DFT results

| formula | symmetry | method | mean interband ε2 from 800 to 2500 nm |
|---|---|---|---|
| NiRh2W | Pmmn, orthorhombic | r2SCAN meta-GGA | 50 |
| Au6Ca2Mg | P-3m1, trigonal | r2SCAN meta-GGA | 33 |
| Sb2V | I4/mcm, tetragonal | r2SCAN meta-GGA | 34 |
| Tl2RhF8 | C2/m | r2SCAN meta-GGA | 3.4 |
| Cu2PPd2 | Ccc2, orthorhombic | r2SCAN meta-GGA | 29 |
| Ca3RhSi3 | Cmcm | r2SCAN meta-GGA | 17 |
| LaYCu2Bi4 | P4mm | r2SCAN+rVV10 | 20 |
| Ti3Ru2Rh | P4/mmm | r2SCAN meta-GGA | 28 |
| TaRhSi | Pnma | r2SCAN meta-GGA | 32 |
| Ca2Ge3InPt2 | Cm, monoclinic | r2SCAN meta-GGA | 27 |
| AlB10Mg4 | P6/mmm, hexagonal | r2SCAN meta-GGA | 6.0 |
| As2La4PSe | P2/m, monoclinic | r2SCAN+rVV10 | 0.55 |